{"formula": "adsorbed Co monomer on a pseudomorphic Cu double layer on Rh(111)", "xc": "GGA-PBEsol", "remark": "the same calculation in r2SCAN+rVV10 missed its lab check on metal adatoms; the added element's arrangement is assumed", "adatom adsorption energy, E_ads = E(slab+atom) − E(slab) − E(atom) [eV]": -3.365}